Computed values

Ni<sub>2</sub>Si (space group P-62m) by PBEsol+DMFT → largest lasting magnetic moment of any d shell in the paramagnetic regime 0.035 μB, largest equal-time local magnetic moment of any d shell 0.976 μB, mass enhancement m*/m 1.233
NbAgCo<sub>2</sub>Ni<sub>2</sub> (space group Imm2) by PBEsol+DMFT → largest lasting magnetic moment of any d shell in the paramagnetic regime 0.406 μB, largest equal-time local magnetic moment of any d shell 1.763 μB, mass enhancement m*/m 1.632
PdAlSb (space group F-43m) by PBEsol+DMFT → largest lasting magnetic moment of any d shell in the paramagnetic regime 0.005 μB, largest equal-time local magnetic moment of any d shell 0.714 μB, mass enhancement m*/m 1.007
CuGaC4N4 (space group P-43m), -0.75% uniaxial strain along [111] by PBEsol+DMFT → largest lasting magnetic moment of any d shell in the paramagnetic regime 0.006 μB, largest equal-time local magnetic moment of any d shell 0.353 μB